First-principles data

## Ni9Hf2Ca in C2/m
OFR2 results
electronic density of states near the Fermi level (within about 0.4 eV): 1.016 states/eV per atom
near-EF spin polarization: -12.56 %
maximum local spin moment: 0.167 μB

## CaPd2GeSi in P4/nmm, neutral Ca vacancy, 30-atom cell, from the pure elements
PET-OMat-S (machine-learned potential) results
defect formation energy: 3.11 eV

## PtZrS3Te in P3m1, v_Te⁰ defect, 24-atom supercell, referenced to the pure elements
PET-OMat-S (machine-learned potential) results
remark: doubtful: it includes the strain energy of another functional's geometry
defect formation energy: 1.27 eV

## Ag2CO3 in P21/m, Bi substituting for Ag, 1 in 12
DD-RSH-CAM results
calculated widest gap in the density of states around EF: 2.564 eV
calculated HOMO-LUMO energy gap ΔEHL: 2.564 eV
experiment: undoped Ag2CO3 (monoclinic, P21/m): band gap = 2.5 eV

## (110) Pt2YMg surface in Fm-3m, 7.0 Å thin film
r²SCAN+SOC results
surface energy per unit area: 1.13 J/m2

## VNbTi2Si4 in Pmmm, Pb_Ti defect (next to 4 Nb and 8 Si), dopant: Pb, 12.5%
LAK results
electronic density of states near the Fermi level (within about 0.4 eV): 0.481 states/eV per atom

## MgCd3Te4 in I-42m, neutral Mg vacancy, 40-atom cell, from the pure elements
MACE-MPA-0 (machine-learned potential) results
defect formation energy: 1.96 eV

## W4Ti2CN5 in P3m1
hybrid DFT (HSE06) results
electronic density of states near the Fermi level (within about 0.4 eV): 0.322 states/eV per atom

## C15 Laves phase V2Ta, Au_V defect, 1 in every 16 substituted
DFT (PBEsol) results
ΔE_sub: -0.91 eV

## RuAsP in P2/m, Sb_As defect, 1 in every 8 substituted
PBEsol+DMFT results
largest screened d-shell local moment in the paramagnetic phase: 0.029 μB
maximum short-time (τ = 0) d-shell moment: 1.419 μB

## Cr2Ti2N3 in Fmmm
PBEsol+DMFT results
largest screened d-shell local moment in the paramagnetic phase: 1.186 μB
maximum short-time (τ = 0) d-shell moment: 2.273 μB
quasiparticle mass renormalisation: 2.291

## VBa2N3 in Cmcm, Va_N⁰ defect (5-fold site), 36 atoms/cell
hybrid DFT (HSE06) results
calculated widest gap in the density of states around EF: 0.483 eV
calculated HOMO-LUMO energy gap ΔEHL: 0.355 eV
total spin moment ms of the cell: 1 μB
maximum local spin moment: 0.274 μB